BrF2Rb (P6_3/mmc), +1% biaxial strain in the (0001) plane by DFT-HSE06 → strain along the (0001) plane normal -0.953 %
MgS4Se2Zn5 (P3m1), +1% biaxial strain in the (0001) plane by DFT-r2SCAN → strain along the (0001) plane normal -0.606 %